r2SCAN+rVV10 predicts that AgZn₂GaTe₄ (space group I4̄2m) has a heat of formation of -0.41 eV atom⁻¹.
r2SCAN predicts that SmAgBi₂ (space group P4/nmm) has a room-temperature resistivity of 22.6 micro-ohm cm.
r2SCAN+U+rVV10 predicts that MnV₃Cl₈ (space group P3̄m1) has a heat of formation of -1.62 eV atom⁻¹.
r2SCAN+U, of the electrons alone, at long wavelengths predicts that Ba₆Sr₄Mg₂Ga₂OsTa₂W₃O₃₀ (space group Immm) has a birefringence Δn of 0.190 and a refractive index n of 2.406.
r2SCAN predicts that Hf₂PbB (space group P6₃/mmc) has a density ρ of 12.45 g/cm3, an E_compound − E_competing phases of -32 meV/atom, a cohesive energy (E_coh) of 6.03 eV atom⁻¹ and a density of states at the Fermi level of 0.25 per eV per atom.
DD-r2SCANH gives Al₂PN (space group I4̄2d) an energy by which the lowest direct gap exceeds the band gap with the DD-r2SCANH functional of 0.22 eV.
PBEsol gives TiVPt₄ (space group Pmmm) a shear modulus of elasticity of 114 GPa and a modulus of elasticity of 299 GPa.
G₀W₀@r2SCAN predicts that Ti₆Sb₂O (space group P3̄m1) (start: r²SCAN) has a G0W0 electron lifetime at 2 eV of 3.8 fs, an electron IMFP at 2 eV (G0W0) of 0.6 nm, a hot-hole lifetime at 2 eV (G0W0) of 2.9 fs, a G0W0 hole inelastic mean free path at 2 eV of 0.4 nm and an electron IMFP at 5 eV (G0W0) of 0.4 nm.